Compound, Space group, Case, Method, Remark, Substitution energy [eV]
WIr3O8, Cmmm, "substitutional P impurity at the O site (site 1 of 3), 1 out of 16", r²SCAN+rVV10, doubtful: it includes the strain energy of another functional's geometry, 1.83